First-principles data

C dangling bond (backed by three Si, a C adatom on the hollow site) with added H near the interface of SiO2 on the polar faces of 4H-SiC (model 3), a-SiO2, 0.4 Å from interface 1 with the Si-terminated (0001) face of 4H-SiC; hybrid DFT (HSE06) (remark: one site in one model; a lower structure may be missing; this method missed its lab check); binding energy (positive if bound) relative to interstitial H 5.0 Å into the 4H-SiC (Fermi level at the VBM of 4H-SiC): 2.75 eV; binding energy (positive if bound) relative to interstitial H 5.0 Å into the 4H-SiC (Fermi level at mid-gap of 4H-SiC): 4.47 eV; binding energy (positive if bound) relative to interstitial H 5.0 Å into the 4H-SiC (Fermi level at the CBM of 4H-SiC): 2.50 eV